[LDA] Ru3Ni2Cu in No. 99, -0.75% biaxial strain in the (001) plane: density of states N(E) averaged over approximately EF ± 0.2 eV = 1.242 states/eV per atom
[PBEsol] EuMnAlIn2 in No. 123 (remark: without LO-TO splitting): highest Γ-point phonon frequency = 455 cm^-1
[PET-OMat-S (machine-learned potential)] Hf3Co4Al in No. 166 (remark: without LO-TO splitting): highest Γ-point phonon frequency = 264 cm^-1
[MACE-MPA-0 (machine-learned potential)] Al2BiO5 in C2/c: volume per atom = 11.4 Å3/atom
[OFR2] CaRuCuSi2 in No. 119, -1.5% biaxial strain in the (001) plane: density of states N(E) averaged over approximately EF ± 0.2 eV = 0.538 states/eV per atom, direction-averaged in-plane stress σip (positive for tension) = -2.384 GPa
[DD-PBE0] 1T-GeS2 in P-3m1: calculated Eg (direct) = 1.895 eV
[PBEsol] Na2BaSrB2O6 in C2/m, C2/m order with 40% unlike pairs: energy per atom referenced to the Cm atomic arrangement = -0.670 meV/atom
[rVV10] C18H4I4N4S4 in No. 2: G_VRH = 7.36 GPa, Young's modulus (Voigt–Reuss–Hill average) = 19.35 GPa, Voigt-Reuss-Hill Poisson ratio ν_VRH = 0.315
[r2SCAN+rVV10] C18H12Cl4 in No. 2: me* = 0.54 m₀
[OFR2] Ba3RuFe2Se9 in No. 164: calculated Eg = 0.00 eV
[HSE06] TaNb6 in No. 139, +2.4% biaxial strain in the (001) plane: calculated Eg = 0.00 eV
[r2SCAN] La2Zr2O7 in Fd-3m, +2% biaxial strain in the (001) plane: hole effective mass mh* harmonically averaged over directions = 0.829 m₀, energy relative to the unstrained structure = 10.58 meV/atom, direction-averaged in-plane stress σip (positive for tension) = 5.772 GPa
[PBEsol] YGaCl6 in No. 225: me* = 0.45 m₀
[SCAN] CuTlSeS in P-4 (remark: doubtful: it includes the strain energy of another functional's geometry): ΔHf = -0.29 eV atom⁻¹
[CAM-B3LYP] Tl2InBr4Cl in No. 107, on the lattice of Cs2InBr4Cl: calculated Eg = 6.70 eV
[DD-PBE0] NaAg2ScCl6 in No. 146: calculated Eg = 5.04 eV